| compound | theory | result |
|---|---|---|
| lone ruthenium adatom on monolayer WSe₂ | r2SCAN+rVV10 | adatom–Se bond length (shortest) at the most stable site 2.36 Å; height above the topmost atom of the clean surface at the most stable adsorption site 1.22 Å; Bader charge q in the most favorable site 0.19 e; adatom local spin magnetic moment, magnitude, by Hirshfeld analysis at the energetically most favorable site 1.45 Bohr magnetons |
| lone tungsten adatom on monolayer MoSe₂ | r2SCAN+rVV10 | shortest interatomic distance to Se at the top of the lowest hopping barrier 2.62 Å; adatom height at the transition state of the easiest hop, relative to the clean surface's outermost atom 2.04 Å; Bader charge in the transition state (TS) of the easiest hop 0.39 e; Hirshfeld spin moment (absolute value) of the diffusing adatom at the top of the lowest hopping barrier 4.72 Bohr magnetons |